DFT results

[MoO3(C6H4O2)]²⁻ anion in water, trigonal bipyramidal, singlet, ligand bound by 2 phenolic O; ligand, in any protonation state: catecholate / B3LYP-D4/C-PCM with 12 explicit outer waters / mean bond length from Mo to the ligand's phenolic O 2.115 Å / mean bond length from Mo to oxo 1.749 Å / number of hydrogen bonds donated to the outer waters 0.00 / number of hydrogen bonds accepted from the outer waters 7
[MoO2(C9H6NO)(OH)(H2O)] in water, octahedral, singlet, ligand bound by 1 phenolic O and 1 ring N; ligand, in any protonation state: 8-hydroxyquinolinate / B3LYP-D4/C-PCM with 12 explicit outer waters / mean bond length from Mo to the ligand's phenolic O 2.028 Å / mean bond length from Mo to the ligand's ring N 2.329 Å / mean bond length from Mo to oxo 1.716 Å / mean bond length from Mo to hydroxide 1.881 Å / mean bond length from Mo to water 2.360 Å / number of hydrogen bonds donated to the outer waters 3